monoclinic Fe3La2Si6Y (space group C2/m, #12), +2.25% [100]/[010] shear strain / PET-OMAD-S (machine-learned potential) / E_strain 1.131 meV atom⁻¹ / τ_shear 1.221 GPa
monoclinic HgMoO4 (mercury(II) molybdate) (space group C2/c, #15), +2.4% biaxial (100) strain at constant perpendicular cell length / r2SCAN meta-GGA / static dielectric constant 11.5
CaRhCu4 (space group F-43m) / PET-MAD-S 1.6 (machine-learned potential) / bulk elastic modulus 113 GPa
cubic HgMg3S4 (space group P-43m, #215), (110) in-plane biaxial strain of +3% / DFT (PBEsol) / lowest ω_opt(Γ) (< 0 if imaginary) 55.99 cm⁻¹ / average high-frequency dielectric constant 5.184 / static refractive index n(0) averaged over directions 2.277
orthorhombic Ge3PbS2Se4Sn2 (space group Amm2, #38) / r2SCAN meta-GGA / Ge–neighbour distance averaged over the 6 closest atoms 2.907 Å
Na2ZnSnTe4 (space group I-4) / HISS+SOC / effective mass of electrons 0.27 m_0
rhombohedral BaBiBrSr (space group R-3m, #166) / rev-vdW-DF2 / C44 15.14 GPa / maximum zone-centre phonon frequency ω_max of the modelled cell 121.0 cm⁻¹ / Poisson's ratio (Hill) 0.318 / polycrystalline longitudinal elastic wave velocity vl 2.807 km/s / transverse acoustic velocity vT in polycrystalline form 1.451 km/s / Debye temperature from elastic constants 137.8 K
monoclinic AlGa2Li3O6 (space group C2/m, #12) / MACE-MPA-0 (machine-learned potential) (remark: without LO-TO splitting) / ω_max(Γ) 591 cm⁻¹
hexagonal Ca2GaSiZn2 (space group P-6m2, #187) / PET-OMAD-S (machine-learned potential) / cell volume per atom 20.6 Å3/atom
Ta3W2Co (space group P4/mmm) / SG4 / cell volume per atom 15.8 Å3/atom
Ti3MoC2N2 (space group P4mm) / GFN1-xTB (tight binding) / cell volume per atom 9.6 Å3/atom
tetragonal AsLiOSr2 (space group P4/mmm, #123) / PBEsol on HSE06 bands + spin-orbit coupling / electron mobility (directional average, 300 K) 138.5 cm²/Vs / ab-plane electron mobility μe at T = 300 K 136.9 cm²/Vs / 300 K electron mobility along the crystallographic c-axis 141.7 cm²/Vs / orientation-averaged mobility of holes at 300 K 126.6 cm²/Vs / 300 K ab-plane hole mobility μh 59.68 cm²/Vs / hole mobility parallel to c at T = 300 K 260.5 cm²/Vs
cubic AlCu4Mg (space group F-43m, #216), at the lattice parameters of MgCu4In / DFT-LDA / D(E) averaged from about 0.2 eV below to about 0.2 eV above EF 0.474 states/eV per atom
PtSnS2Se2 (space group Pm), at 6 GPa / rVV10 / lowest ω_opt(Γ) (< 0 if imaginary) 93.48 cm⁻¹
PdCuGa2 (space group P4/mmm), on the lattice of PdCuAl2 / r2SCAN meta-GGA / ρλ product along [001] 11.97 10⁻¹⁶ Ω m²
tetragonal BaIn2Sb (space group P4mm, #99) / r2SCAN+D3(BJ) / formation energy from the elements -0.64 eV/atom
rhombohedral Ca2N4SeSr6 (space group R3m, #160) / PET-OMat-S (machine-learned potential) / cell volume per atom 27.1 Å3/atom
cubic CdCuSi (space group F-43m, #216) / DFT-LDA / calculated E_gap 0.00 eV
Zr2S3Te (space group P3m1), -1% biaxial strain in the (0001) plane / r2SCAN+rVV10 / D(E) averaged from about 0.2 eV below to about 0.2 eV above EF 0.219 states/eV per atom / E_strain 2.211 meV atom⁻¹ / direction-averaged in-plane stress σip (positive for tension) -1.316 GPa
rhombohedral Se2Te (space group R-3m, #166), +1.5% strain applied along the [1-100] axis / PET-OMAD-S+D3(BJ) (machine-learned potential) / cell volume per atom 24.8 Å3/atom
tetragonal ErMn2Si2 (space group I4/mmm, #139) / MVS / magnetic moment per atom 1.57 μB/atom
orthorhombic BeTe (beryllium telluride) (space group Cmc2_1, #36) / r2SCAN meta-GGA / Hill-averaged shear modulus GH 42.20 GPa / Young's modulus (Voigt–Reuss–Hill average) 102.4 GPa / maximum zone-centre phonon frequency ω_max of the modelled cell 520.3 cm⁻¹ / Poisson's ratio (Hill) 0.213 / polycrystalline longitudinal elastic wave velocity vl 4.813 km/s / transverse acoustic velocity vT in polycrystalline form 2.906 km/s
AgZnVO4 (space group I-4), +1.6% biaxial strain in the (100) plane / DFT-LDA / calculated smallest direct gap 2.067 eV
trigonal Cl6KLiPd (space group P312, #149) / r2SCAN meta-GGA / formation energy from the elements -1.28 eV/atom
Sr2SnO4 (space group P21/m), on the lattice of Sr2GeO4 / DFT (PBEsol) / lowest ω_opt(Γ) (< 0 if imaginary) -121.2 cm⁻¹ / average high-frequency dielectric constant 3.702 / static refractive index n(0) averaged over directions 1.924
Zn3V2O8 (space group P-1) / CHGNet 0.3.0 (machine-learned potential) / cell volume per atom 13.2 Å3/atom
RuCu3 (space group P-6m2) / mBEEF / cell volume per atom 12.1 Å3/atom
Ta2HfAl9 (space group Fmmm) / r2SCAN meta-GGA / electron-phonon interaction constant lambda 0.165 / electronic mean free path at T = 300 K 16.43 nm
tetragonal CaCoFeP2 (space group I-4m2, #119) / MACE-MPA-0 (machine-learned potential) / cell volume per atom 14.2 Å3/atom
orthorhombic InTaO4 (indium tantalate) (space group Cmmm, #65) / HISS / calculated smallest direct gap 4.977 eV
tetragonal In2Mn (space group P4/mmm, #123) / HSE06 hybrid DFT / D(E) averaged from about 0.4 eV below to about 0.4 eV above EF 0.379 states/eV per atom / degree of spin polarisation around EF -14.14 % / maximum zone-centre phonon frequency ω_max of the modelled cell 207.6 cm⁻¹ / maximum atom-resolved spin moment 4.228 μ_B
K2NiF4-type dicalcium silicate (space group I4/mmm, #139), +1.6% strain applied along the [110] axis / DFT (PBEsol) / calculated E_gap 4.30 eV